Computed values

Compound & Space group & Theory & Mean net atomic charge of Pd from Bader analysis [e] & Mean net atomic charge of Zn from Bader analysis [e] & Mean net atomic charge of In from Bader analysis [e] \\
\hline
Pd$_{2}$Zn$_{2}$In & P4/mbm, tetragonal & r2SCAN meta-GGA & -0.63 & 0.39 & 0.47 \\